Hf2TiS4Se2, neutral Se on the S site (next to 2 Hf and 1 Ti) in a sheet, 27-atom supercell, referenced to the pure elements by optPBE-vdW (remark: doubtful: it includes the strain energy of another functional's geometry) → E_form 0.59 eV
Ba2Ag2AsSb in P-6m2 by r2SCAN+D3(BJ)-ATM → mean atomic volume 29.4 Å³/atom
trigonal Ti4V2C3N3 in P3m1, No. 156 by HSEsol → density of states N(E) averaged over approximately E_F ± 0.4 eV 0.341 states/eV per atom
Li4Ba2SrCaP4 in C2/m by HSE06 → theoretical E_g 1.46 eV
monoclinic Sc3Te2S2 in C2/m, No. 12, (0 1 0) facet, slab thickness = 9.4 Å by HSE06 (remark: doubtful: it includes the strain energy of another functional's geometry) → surface energy per unit area 0.70 J m-2
orthorhombic Ti2Ru3Ir3Al4 in Imm2, No. 44, neutral vacant Ru site (site 2 of 3), 24 atoms per supercell by SCAN → density of states N(E) averaged over approximately E_F ± 0.4 eV 0.220 states/eV per atom
tetragonal Ba4LaO5 in I4, No. 79, (1 0 0) facet, slab thickness = 12.8 Å by HSE06 → theoretical E_g 0.00 eV
orthorhombic LaInPo2 in Amm2, No. 38, Pb-for-In substitution, 1 of 6 replaced by PBEsol → energy of substitution 0.52 eV
orthorhombic ordered ScCu2Al2.5Ga0.5 in Cmmm, No. 65 by r2SCAN → average distance from Ga to its 8 nearest neighbors 2.548 angstrom
orthorhombic ScPtAl in Pnma, No. 62 by PBEsol → density of states N(E) averaged over approximately E_F ± 0.4 eV 0.526 states/eV per atom, VRH shear modulus G 35.21 GPa, Young's modulus (Voigt–Reuss–Hill average) 97.15 GPa, VRH Poisson's ratio 0.380, longitudinal sound velocity v_l (polycrystalline) 4.591 km s⁻¹, polycrystalline transverse sound velocity 2.022 km s⁻¹
monoclinic MgSnZn2O4 in Cm, No. 8, (0 1 0) facet, slab thickness = 6.7 Å by PBEsol → surface energy per unit area 0.51 J m-2
hexagonal Y2NiAs2 in P63/mmc, No. 194, (11-20) facet, slab thickness = 8.1 Å by PBEsol → surface energy per unit area 1.50 J m-2
monoclinic TiVW4N6 in Pm, No. 6, S-for-N substitution (site 4 of 6), 1 of 12 replaced by r2SCAN+rVV10 → density of states N(E) averaged over approximately E_F ± 0.4 eV 0.445 states/eV per atom
monoclinic ordered Cd0.1Hg0.3Zn0.6S in Pm, No. 6 by HSE06 → theoretical E_g 1.79 eV
orthorhombic Re3Fe3AlGa in Fmmm, No. 69 by PBEsol → theoretical E_g 0.00 eV
MgZn3O4 in I4/mmm, (100) surface, 8.5 Å film by PBEsol+D3(BJ) → IP 4.70 eV
monoclinic ordered GaTe0.375Se0.625 in Cm, No. 8 by PET-OMAD-S+D3(BJ) (machine-learned potential) → bulk modulus B_0 36 GPa
tetragonal ordered Ba0.8Ca0.2F2 in I4/m, No. 87 by DD-r2SCANH → theoretical widest DOS gap near the Fermi level E_F 11.66 eV, theoretical ε(lowest unoccupied) − ε(highest occupied) 11.66 eV
CdSnS2 in P63mc by r2SCAN+SOC (remark: doubtful: it includes the strain energy of another functional's geometry) → E_f -0.53 eV per atom
Cr5Ge3C in P63/mcm, B substituting for C, 25% B by PBEsol → lattice parameter a 7.016 angstrom, lattice parameter c 4.893 angstrom, average distance from the dopant site to its 6 nearest neighbors 2.054 angstrom, ΔV_atom/V_atom 0.070 %
monoclinic Nb2CoSi2 in C2/m, No. 12, (0 1 0) facet, slab thickness = 7.3 Å by HSE12s (remark: doubtful: it includes the strain energy of another functional's geometry) → surface energy per unit area 3.06 J m-2
triclinic Pd3Bi2MnO8 in P-1, No. 2, Pb-for-Bi substitution, 1 of 4 replaced by r2SCAN-L → density of states N(E) averaged over approximately E_F ± 0.4 eV 0.117 states/eV per atom, spin polarisation near the Fermi level 4.74 %, net spin magnetisation per cell 5.84 μB, maximum local spin moment 2.693 μB
LaCu2GaGe in P4/nmm, (100) surface, 8.4 Å film by HSE06 (remark: doubtful: it includes the strain energy of another functional's geometry) → surface energy per unit area 1.36 J m-2
rhombohedral PbBi2S4 in R-3m, No. 166, 2D sheet, layer number N = 1 by HISS+SOC → theoretical E_g 1.15 eV